Computed values

| crystal | symmetry | method | result |
|---|---|---|---|
| TaNb2B2 | P4/mbm | DFT-r2SCAN | resistivity times mean free path along worst axis 18.4 ×10⁻¹⁶ Ω m² |
| La2MgCu3Zn4 | P-4m2 | DFT-r2SCAN | resistivity times mean free path along worst axis 15.1 ×10⁻¹⁶ Ω m² |
| Al3Au2Hf3Ni | P-62m | DFT-r2SCAN | resistivity times mean free path along worst axis 45.9 ×10⁻¹⁶ Ω m² |
| FeHf5Zn4 | P4/mmm | DFT-r2SCAN | resistivity times mean free path along worst axis 53.8 ×10⁻¹⁶ Ω m²; spin polarisation of current 16 % |